First-principles data

## substitutional Cu on the Al site at the Σ5 (210)[001] symmetric tilt grain boundary in L1₂-ordered Al3Sc, solute swapped for an Al atom 1.9 Å from the plane of the boundary, one per 1.12 nm² of boundary area
r2SCAN results
remark: not checked against measurements
segregation energy relative to a substitutional site in bulk Al3Sc (negative = favorable segregation): -0.28 eV